Fe3(PO4)(OH)6·3H2O (space group R3m) by HSE06+D3 → calculated bandgap 3.36 eV